Computed values

monoclinic ZrO₂ in P2₁/c, no. 14, Cl_O–V_O complex, charge -2, spin 1/2, on the O site with 4 Zr at a mean 2.21 Å and the O site with 3 Zr at a mean 2.09 Å, about C1 symmetry, nucleus: Zr with 7 O at 2.06 to 2.25 Å, 3.44 Å from the atom with the most spin by HSE06 (remark: hardly checked against measurements for such a metal; much of the isotropic part may be the PAW potential's error; the isotropic part is numerically unsure by about 3 MHz; the orbital term is left out, and may be large; the isotropic part lacks core polarization) → ⁹¹Zr isotropic hyperfine coupling constant -6.04 MHz